First-principles data

compound & symmetry & case & theory & remark & result \\
\hline
SrAuSbSe3 & P21/m & neutral Sb vacancy, 24-atom cell & HSEsol & - & density of states within about 0.4 eV of the Fermi energy 0.236 states/eV per atom \\
W2Mo8Cr & C2/m & - & MACE-MPA-0 (machine-learned potential) & without LO-TO splitting & top zone-centre optical mode 249 1/cm \\
CaAl2O4 & P2_1/m & phosphorus replacing oxygen (site 2 of 4), 3.12% P doping & HSE06 hybrid DFT & - & calculated largest Eg near the Fermi energy 2.230 eV; calculated energy gap between occupied and unoccupied states 2.172 eV; total spin magnetic moment of the cell 1 μ_B; maximum atom-resolved spin moment 0.352 μ_B \\
Ca2RhZn3(10-10) slab & P6_3/mmc & 4.6 Å thick film & DFT-LDA & - & density of states within about 0.2 eV of the Fermi energy 0.535 states/eV per atom \\